Simulation summary

Task: estimate the rev-vdW-DF2//r²SCAN+rVV10 result for tetrakis(dimethylamido)hafnium adsorbed on a full inhibitor layer of acetic acid (bound by AcOH + OH* → C2H3O2* + H2O; 3.8 per nm²) on amorphous RuO₂ film on Ru(0001) bearing 3.8 OH/nm² (model of the native oxide on Ru) (1.57 nm² cell) (remark: not checked against measurements; its electronic state is in doubt; one patch of a glass that a learned potential made).
Answer: adsorption energy of the intact molecule, negative when bound -1.00 eV